Calculated properties

GGA-PBEsol predicts that the open step along [1-100] on the (0001) surface of Ti [P63/mmc] (unreconstructed, one layer high, from the vicinal (11-27) surface with terraces 5.1 Å wide, mean of two alternating steps, mean over the Ti atoms with 10 neighbours within 3.41 Å) has an outward relaxation perpendicular to the vicinal surface relative to the bulk-terminated position of -0.14 Å, an average change from bulk in the lengths of bonds to neighboring atoms of -0.8 % and a centroid of the occupied d-projected DOS with respect to E$_{F}$ of -1.13 eV.

r²SCAN gives the (100) surface of AlSb [F-43m] (18.5 Å slab, relaxed in the 1×1 cell, cut between atomic planes 1.54 Å apart, with Al outermost on one side and Sb on the other, on the side cut with Al outermost, for the Al atom 0.04 Å below the outermost atom) (remark: the clean faces are a reconstruction, which may need heat to form; may depend on the slab's thickness) an out-of-plane displacement Δz from the bulk site (positive outward) of -1.36 Å, an in-plane displacement from the bulk position of 1.74 Å, a QTAIM atomic charge of 0.69 e and a minimum Al-Al distance of 2.805 Å.

GGA-PBEsol gives a kink in a close-packed, triangular-microfaceted step of type B bounding the (111) terrace of metallic rhodium (Rh) [#225] (vicinal model: unreconstructed (17 19 9), interkink distance = 12.0 Å, terrace width = 7.7 Å, Rh site average for coordination 9 within 3.20 Å) an outward relaxation perpendicular to the vicinal surface relative to the bulk-terminated position of -0.05 Å, an average change from bulk in the lengths of bonds to neighboring atoms of -1.0 % and a centroid of the occupied d-projected DOS with respect to E$_{F}$ of -2.63 eV.

r²SCAN predicts that the (110) facet of iridium dioxide (IrO$_{2}$) [#136] (rutile phase, relaxed 1×1 slab, thickness 15.9 Å, interlayer spacing at the cut 0.74 Å, O termination on both faces, Ir at a depth of 1.17 Å from the outermost atom) (remark: may be of another magnetic state) has an out-of-plane displacement Δz from the bulk site (positive outward) of 0.03 Å, an in-plane displacement from the bulk position of 0.00 Å, a QTAIM atomic charge of 1.90 e and a shortest iridium-oxygen distance of 1.962 Å.

GGA-PBEsol gives an open step edge running parallel to [11$\bar{2}$] on Ti-terminated (111) terraces of titanium mononitride (TiN) [#225] (unreconstructed single-layer step on vicinal (7 11 9), 13.4 Å terraces, second-lowest-energy edge termination (PBEsol, mid-range μ), least-coordinated atom Ti with CN 2, stoichiometric, Ti site with 5 neighbours within 2.53 Å) an outward relaxation perpendicular to the vicinal surface relative to the bulk-terminated position of -0.04 Å, an average change from bulk in the lengths of bonds to neighboring atoms of -0.6 % and a centroid of the occupied d-projected DOS with respect to E$_{F}$ of -3.20 eV.

r²SCAN gives the (10$\bar{1}$0) facet of titanium aluminum nitride Ti$_{2}$AlN [#194] (MAX-phase structure, 15.5 Å slab, relaxed in the 1×1 cell, a corrugated cut whose sides interlock by 0.86 Å, with Al outermost on both sides, for the Ti atom 2.36 Å below the outermost atom) an out-of-plane displacement Δz from the bulk site (positive outward) of 0.00 Å, an in-plane displacement from the bulk position of 0.04 Å, a QTAIM atomic charge of 1.44 e and a shortest titanium-nitrogen distance of 2.048 Å.

r²SCAN gives the (101) facet of zirconium trialuminide (ZrAl$_{3}$) [#139] (D023, Al/Al-terminated 15.6 Å slab relaxed in the 1×1 cell, cut between planes 0.49 Å apart, on one of its two faces, the Al atom 1.87 Å deep measured from the outermost atom) an out-of-plane displacement Δz from the bulk site (positive outward) of 0.11 Å, an in-plane displacement from the bulk position of 0.06 Å, a QTAIM atomic charge of -0.34 e and a minimum Al-Al distance of 2.81 Å.

r²SCAN predicts that the (111) surface of RuTi [Pm-3m] (15.9 Å slab, relaxed in the 1×1 cell, cut between atomic planes 0.89 Å apart, with Ti outermost on one side and Ru on the other, on the side cut with Ti outermost, for the Ru atom 2.49 Å below the outermost atom) (remark: r2SCAN probably overstates the clean faces' magnetism) has an out-of-plane displacement Δz from the bulk site (positive outward) of 0.01 Å, an in-plane displacement from the bulk position of 0.00 Å, a QTAIM atomic charge of -1.36 e, a shortest ruthenium-titanium distance of 2.495 Å and a local magnetic moment of 0.00 μB.

r²SCAN gives the (0001) surface of TaSi2 [P6222] (C40 structure, 19.7 Å slab, relaxed in the 1×1 cell, cut between atomic planes 2.19 Å apart, with Ta and Si outermost on both sides, for the Ta atom 0.17 Å below the outermost atom) an out-of-plane displacement Δz from the bulk site (positive outward) of -0.09 Å, an in-plane displacement from the bulk position of 0.00 Å, a QTAIM atomic charge of 0.83 e and a shortest tantalum-silicon distance of 2.518 Å.

GGA-PBEsol gives the open [11$\bar{2}$] step on the (111) surface of nickel disilicide (NiSi$_{2}$) (C1 (fluorite) structure, no reconstruction, Si-Ni-Si-terminated terraces 13.3 Å wide on vicinal (597), single-height step, third-lowest step-edge energy in PBEsol at mid-point chemical potentials, minimum coordination 4 on Ni, 1 missing Si per step period, mean of the 9-coordinated Si atoms (neighbours within 2.80 Å)) an outward relaxation perpendicular to the vicinal surface relative to the bulk-terminated position of 0.03 Å and an average change from bulk in the lengths of bonds to neighboring atoms of -0.3 %.

GGA-PBEsol predicts that the surface step with line direction [0001] on the (10$\bar{1}$0) plane of cobalt metal (Co) [#194] (one-layer step derived from non-reconstructed vicinal (6$\bar{1}$$\bar{5}$0), 13.5 Å terraces capped by a narrowly spaced plane pair, energetically preferred edge termination at the PBEsol level, its lowest-coordination site being Co with 7 nearest neighbors, mean value for Co atoms having 8 neighbors inside a 2.92 Å radius) has an outward relaxation perpendicular to the vicinal surface relative to the bulk-terminated position of -0.06 Å, an average change from bulk in the lengths of bonds to neighboring atoms of -1.2 %, a centroid of the occupied d-projected DOS with respect to E$_{F}$ of -2.06 eV and a local magnetic moment of 1.78 μB.

r²SCAN gives the (10$\bar{1}$1) facet of elemental bismuth (Bi) [#166] (A7 structure, 18.7 Å slab, relaxed in the 1×1 cell, cut between atomic planes 2.01 Å apart, for the Bi atom 1.51 Å below the outermost atom) (remark: may depend on the slab's thickness) an out-of-plane displacement Δz from the bulk site (positive outward) of 0.49 Å, an in-plane displacement from the bulk position of 0.29 Å, a QTAIM atomic charge of 0.01 e and a minimum Bi-Bi distance of 3.064 Å.

r²SCAN gives the (111) surface of LiF [Fm-3m] (16.1 Å slab, relaxed in the 1×1 cell, cut between atomic planes 1.15 Å apart, with Li outermost on one side and F on the other, on the side cut with Li outermost, for the outermost Li atom) (remark: a lower structure may be missing; may depend on the slab's thickness) an out-of-plane displacement Δz from the bulk site (positive outward) of -0.09 Å, an in-plane displacement from the bulk position of 0.00 Å, a QTAIM atomic charge of 0.76 e, a shortest lithium-fluorine distance of 1.913 Å and a local magnetic moment of 0.01 μB.

r²SCAN gives the (01$\bar{1}$2) facet of yttrium (Y) [#194] (topmost Y site, optimized 1×1 slab, 17.0 Å thick, cut between layers with spacing d = 1.42 Å) (remark: a lower, probably false magnetic state was set aside) an out-of-plane displacement Δz from the bulk site (positive outward) of -0.18 Å, an in-plane displacement from the bulk position of 0.29 Å and a minimum Y-Y distance of 3.437 Å.

r²SCAN predicts that the (100) surface of CuBe [Pm-3m] (16.0 Å slab, relaxed in the 1×1 cell, cut between atomic planes 1.34 Å apart, with Cu outermost on one side and Be on the other, on the side cut with Be outermost, for the Cu atom 1.12 Å below the outermost atom) has an out-of-plane displacement Δz from the bulk site (positive outward) of 0.02 Å, an in-plane displacement from the bulk position of 0.00 Å, a QTAIM atomic charge of -2.11 e and a shortest copper-beryllium distance of 2.198 Å.

r²SCAN gives the (111) facet of boron monoarsenide (BAs) [#216] (asymmetric 19.3 Å slab cleaved across an interlayer gap of 2.07 Å to expose boron and arsenic faces, positions optimized in the 1×1 cell, arsenic face, As atom nearest the vacuum) (remark: may depend on the slab's thickness) an out-of-plane displacement Δz from the bulk site (positive outward) of -0.07 Å, an in-plane displacement from the bulk position of 0.00 Å, a QTAIM atomic charge of -0.18 e, a shortest arsenic-boron distance of 2.044 Å and a local magnetic moment of 0.02 μB.

r²SCAN predicts that the (10$\bar{1}$1) facet of rhenium (Re) [#194] (slab t = 16.8 Å, (1×1) relaxed, layer spacing at cut d = 1.75 Å, Re site 2.34 Å below top atom) (remark: in r2SCAN the structure is unstable, or nearly so, even before it's strained) has an out-of-plane displacement Δz from the bulk site (positive outward) of 0.05 Å, an in-plane displacement from the bulk position of 0.03 Å, a QTAIM atomic charge of 0.08 e and a minimum Re-Re distance of 2.601 Å.

r²SCAN gives the (211) facet of cobalt disilicide (CoSi$_{2}$) [#225] (CaF2-type, Co site 0.85 Å beneath the outermost atom of a 16.3 Å slab, each surface terminated by Co and Si, cut across a 1.08 Å interplanar gap, relaxed in a 1×1 surface unit cell) an out-of-plane displacement Δz from the bulk site (positive outward) of 0.02 Å, an in-plane displacement from the bulk position of 0.28 Å, a QTAIM atomic charge of -0.92 e and a shortest cobalt-silicon distance of 2.227 Å.

GGA-PBEsol predicts that the surface step with line direction [1$\bar{1}$1] on the (110) plane of tungsten silicide (WSi$_{2}$) (C11b structure, unreconstructed, one layer high, from the vicinal (4 3 -1) surface with terraces 13.7 Å wide, second lowest-energy edge termination in PBEsol at midway chemical potentials, whose least coordinated atom is Si with 5 neighbours, with 1 more Si atom per period than the crystal and its terraces would have, mean over the W atoms with 8 neighbours within 3.13 Å) has an outward relaxation perpendicular to the vicinal surface relative to the bulk-terminated position of -0.14 Å, an average change from bulk in the lengths of bonds to neighboring atoms of -1.4 % and a centroid of the occupied d-projected DOS with respect to E$_{F}$ of -2.41 eV.

r²SCAN+rVV10 predicts that the (10-10) surface of C [P63/mmc] (graphitic structure, 17.0 Å slab, relaxed in the 1×1 cell, a cut that shares one atomic plane's atoms between the two sides, for the C atom 0.62 Å below the outermost atom) (remark: may depend on the slab's thickness; the clean faces are a reconstruction, which may need heat to form) has an out-of-plane displacement Δz from the bulk site (positive outward) of -0.13 Å, an in-plane displacement from the bulk position of 0.43 Å, a QTAIM atomic charge of 0.03 e and a minimum C-C distance of 1.424 Å.

r²SCAN predicts that the (101) facet of titanium monosilicide (TiSi) [#62] (FeB type, b < c < a, 15.8 Å slab relaxed in a 1×1 surface cell, cleaved between planes 0.38 Å apart, Ti-terminated on both sides, Si atom 2.31 Å beneath the outermost atom) (remark: r2SCAN probably overstates the clean faces' magnetism) has an out-of-plane displacement Δz from the bulk site (positive outward) of 0.03 Å, an in-plane displacement from the bulk position of 0.21 Å, a QTAIM atomic charge of -1.64 e and a minimum Si-Si distance of 2.315 Å.

GGA-PBEsol predicts that the [0$\bar{1}$1] step (for a miscut toward (100)) on the (211) surface of wolfram (W) [#229] (vicinal (833), 10.0 Å terraces, step height 1 ML, no reconstruction, avg. over W sites with CN = 8 for r$_{cut}$ = 3.28 Å) has an outward relaxation perpendicular to the vicinal surface relative to the bulk-terminated position of -0.16 Å, an average change from bulk in the lengths of bonds to neighboring atoms of -2.7 % and a centroid of the occupied d-projected DOS with respect to E$_{F}$ of -2.25 eV.

r²SCAN gives the (110) facet of disilicon dinitride oxide (Si$_{2}$N$_{2}$O) [#36] (sinoite structure, axes c < b < a, 18.7 Å slab, relaxed in the 1×1 cell, cut between atomic planes 1.47 Å apart, with N outermost on both sides, for the outermost N atom) an out-of-plane displacement Δz from the bulk site (positive outward) of -0.05 Å, an in-plane displacement from the bulk position of 0.10 Å, a QTAIM atomic charge of -2.20 e and a shortest nitrogen-silicon distance of 1.598 Å.

r²SCAN predicts that the (110) facet of tantalum mononitride (TaN) [#225] (1×1 surface cell, 15.5 Å slab, relaxed, cut dividing one layer's atoms between the N-terminated and the Ta-terminated face, N-terminated face, Ta 1.05 Å below the outermost atom) (remark: in r2SCAN the structure is unstable, or nearly so, even before it's strained; may depend on the slab's thickness; r2SCAN probably overstates the clean faces' magnetism; the clean faces are a reconstruction, which may need heat to form; the slab may have begun to change phase, so it may depend on the thickness; the slab has begun to turn into another phase) has an out-of-plane displacement Δz from the bulk site (positive outward) of 0.35 Å, an in-plane displacement from the bulk position of 0.09 Å, a QTAIM atomic charge of 2.48 e and a shortest tantalum-nitrogen distance of 1.878 Å.